Simulation summary

Q: What does r²SCAN+rVV10, against HSE06's band edges give for substitutional P on the Se site in Mg2Cd2TeSe3 (space group C2, monoclinic)?
A: The acceptor level above the VBM is 0.99 eV, the depth of the defect's deepest level from the nearer band edge is 0.99 eV, the defect emission peak energy is 1.01 eV and the defect capture barrier Eb (classical) is 0.65 eV.

Q: What does a hydrogen-like model (on r²SCAN+rVV10's band mass) give for interstitial F in AgMg2InSe4 (space group Cm) (remark: a hydrogen-like estimate)?
A: The acceptor level above the VBM is 0.12 eV and the depth of the defect's deepest level from the nearer band edge is 0.12 eV.

Task: estimate the r²SCAN, against HSE06's band edges result for substitutional Mg on the Ti site in Ba3SrTi4O12 (space group I4mm, tetragonal).
Answer: acceptor level above the VBM 0.29 eV and depth of the defect's deepest level from the nearer band edge 0.39 eV

Q: What does a hydrogen-like model (on r²SCAN's band mass) give for In on Si's site in Ag2CdSiTeS3 (space group Cm) (remark: a hydrogen-like estimate)?
A: The acceptor level above the VBM is 0.11 eV and the depth of the defect's deepest level from the nearer band edge is 0.11 eV.

Task: estimate the r²SCAN, against HSE06's band edges result for substitutional Hf on the Mo site in Ba3Mo2O9 (space group R-3c, rhombohedral).
Answer: acceptor level above the VBM 1.48 eV and depth of the defect's deepest level from the nearer band edge 1.53 eV

Task: estimate the a hydrogen-like model (on r²SCAN+rVV10's band mass) result for N in an interstitial position in Sb2SiTe4 (space group R-3m, rhombohedral) (remark: a hydrogen-like estimate).
Answer: acceptor level above the VBM 0.00 eV

Task: estimate the r²SCAN, against HSE06's band edges result for substitutional P on the S site in CuBe2GaS4 (space group I-42m, tetragonal).
Answer: acceptor level above the VBM 1.21 eV and depth of the defect's deepest level from the nearer band edge 1.21 eV

Task: estimate the r²SCAN, against HSE06's band edges result for Sn on Te's site in V2Te2O9 (space group Fdd2).
Answer: acceptor level above the VBM 2.59 eV and depth of the defect's deepest level from the nearer band edge 1.01 eV